Computed values

the reaction Ru(tmm)* → Ru(CH2C(CH)CH2)* + H* on Ru(0001) precovered with 11.8 O per nm² (1.02 nm² cell, tmm: trimethylenemethane) was studied in rev-vdW-DF2 (remark: the layer rearranges into a higher form than its reference, and a lower one may exist), where its C-H separation at the saddle point for the dissociating bond equals 1.57 angstrom, its rigid-slab imaginary frequency at the first-order saddle point, given as a positive number equals 844 cm⁻¹, its Bader charge on the adsorbate in the transition state (net) equals 0.51 e and its E_ZPE(TS) − E_ZPE(IS) equals -0.14 eV.